Computed values

Calculations on the recoil ejection of Cl from the surface of (100) germanium substrate, originally bare with buckled dimers in a p(2×2) pattern, that has taken up 6.3 × 10¹⁴ Cl atoms cm⁻² (kick along the outward normal to the Cl atom, which has 1 Cl-Ge bond to the surface and is outermost, 1.28 nm² cell at 0 K) with DFT-r2SCAN (remark: Bader's method divides the host's own bonds unreliably) yield a mean partial charge from Bader analysis on the germanium attached to it before momentum transfer of 0.48 e.